Calculated properties

[DFT-r2SCAN] amorphous InGaZnO4 of low density (4.75 g/cm³), Ga atom (bonded to 4 O; 3.05 Å from the defect) at interstitial H (charge +1; as a hydroxyl; nearest metals In at 2.6 Å, In at 2.6 Å, In at 3.0 Å, Ga at 3.0 Å and Zn at 3.3 Å) (remark: such values missed their lab check; a learned potential made the glass): ⁷¹Ga NMR quadrupolar coupling parameter C_Q = 16.8 MHz, electric field gradient asymmetry parameter = 0.57